Computed values

Compound; Space group; System; Method; Remark; b(⁵¹V) (A∥ = a + 2b) [MHz]
Si₂N₂O; Cmc2₁; substitutional vanadium on the silicon site, charge 0, spin 1/2, about C1 symmetry, nucleus: V with 1 O at 1.75 Å and 3 N at 1.84 to 1.85 Å, part of the defect and with the most spin; DD-PBE0 on HSE06 geometries; "transition-metal guests' couplings missed their lab check; the orbital term is left out, and may be large"; -94.3